LDA on r2SCAN+rVV10 geometries predicts that a free-standing (101) film of 8 cation layers cut from polar orthorhombic (Pca21) ZrO2 (polar axis c, 1×2 cell, with 3 × (F⁻ added on the positive face and O replaced by F on the negative face) per 74 Å² cell) (remark: not checked against measurements) has an energy of the parent bulk crystal relative to the bulk monoclinic (P21/c) phase of 40.1 meV per cation and a vacuum level difference between the polar faces (positive minus negative) of 1.08 eV. LDA on r2SCAN+rVV10 geometries gives a vacuum-separated HfO2 (001) slab containing 2 cation planes and constructed from the non-centrosymmetric orthorhombic structure (space group Pca2_1) (polar axis c, 1×2 cell, with 1 × (O²⁻ added on the positive face and O²⁻ taken off on the negative face) per 52 Å² cell, faces named by its polarization as cut) (remark: not checked against measurements) an energy of the parent bulk crystal relative to the bulk monoclinic (P21/c) phase of 48.6 meV per cation. HSE06 on r2SCAN+rVV10 geometries gives a vacuum-separated Hf0.5Zr0.5O2 (101) slab containing 4 cation planes and constructed from the non-centrosymmetric orthorhombic structure (space group Pca2_1) (polar axis c, Hf and Zr in alternate planes, bare) (remark: not checked against measurements) an energy of the parent bulk crystal relative to the bulk monoclinic (P21/c) phase of 66.5 meV per cation and a vacuum level difference between the polar faces (positive minus negative) of -1.00 eV.